First-principles data

rhombohedral LiN3 (space group R-3m, no. 166), +2.25% shear strain between [0001] and [1-100] by HSEsol -> calculated band gap E_g 4.7 eV
K3TaSeTe3 (space group Cmc21), Cm order with 39% unlike pairs by PBEsol -> calculated band gap E_g 1.3 eV
SO3 (space group P-421c) by PBEsol+D3 -> calculated band gap E_g 5.9 eV
tetragonal CaNiSc2 (space group P4/mmm, no. 123) by BEEF-vdW -> calculated band gap E_g 0.0 eV